gallium dangling bond back-bonded to three arsenic atoms near the interface of HfO<sub>2</sub> with the (110) surface of GaAs, 1.0 Å into the GaAs from interface 2, the lower (110) face of GaAs against HfO2, total charge 0, reaction: Ga• + H2O → Ga-OH + H | LC-ωPBE (remark: one path at one site in one model; the dangling bond's spin starts on another atom; the released atom ends up bonded, not free; not checked against measurements) | energy of the transition state with respect to the neutral dangling bond plus free H<sub>2</sub>O: 0.67 eV | ΔE<sub>FS</sub> vs. DB⁰ + H<sub>2</sub>O(g): -0.61 eV
Si dangling bond back-bonded to three O atoms near the Si(001)/SiO<sub>2</sub> interface, model 3, 3.6 Å into the amorphous SiO2 from interface 2, total charge 0, reaction: Si• + H2O → Si-OH + H | HSE06 hybrid DFT (remark: one path at one site in one model; the bonds that change differ from those named; not checked against measurements) | energy of the transition state with respect to the neutral dangling bond plus free H<sub>2</sub>O: 0.30 eV
Ge dangling bond back-bonded to three Ge atoms near the SiO<sub>2</sub>/Ge(001) interface, 1.1 Å into the Ge from interface 2, total charge 0, reaction: Ge• + H2O → Ge-OH + H | LC-ωPBE (remark: one path at one site in one model; the released atom ends up bonded, not free; a higher saddle may be missing; not checked against measurements) | energy of the transition state with respect to the neutral dangling bond plus free H<sub>2</sub>O: 1.53 eV
a Ge dangling bond (backed by three O) near the interface of nitrided GeO2 on Ge(001), 5.1 Å into the amorphous GeO2 from interface 1, total charge 0, reaction: Ge• + H2O → Ge-OH + H | LC-ωPBE (remark: one path at one site in one model; the released atom ends up bonded, not free; an end point may not be fully relaxed; more than one step, with one saddle converged; not checked against measurements) | energy of the transition state with respect to the neutral dangling bond plus free H<sub>2</sub>O: 1.57 eV
a Si dangling bond (backed by three Si) near the interface of HfSiO4 on Si(001), 0.5 Å into the Si from interface 2, the lower (001) face of Si against HfSiO4, total charge 0, reaction: Si• + H2O → Si-OH + H | HISS (remark: one path at one site in one model; the released atom ends up bonded, not free; an end point may not be fully relaxed; more than one step, with one saddle converged; not checked against measurements) | energy of the transition state with respect to the neutral dangling bond plus free H<sub>2</sub>O: 0.97 eV
an As dangling bond (backed by two Ga and one In) near the interface of Al2O3 on In0.5Ga0.5As(110), 1.0 Å into the In0.5Ga0.5As from interface 1, the upper (110) face of In0.5Ga0.5As against Al2O3, total charge 0, reaction: As• + H2O → As-OH + H | RPBE (remark: one path at one site in one model; the released atom ends up bonded, not free; an end point may not be fully relaxed; more than one step, with one saddle converged; not checked against measurements) | energy of the transition state with respect to the neutral dangling bond plus free H<sub>2</sub>O: 2.10 eV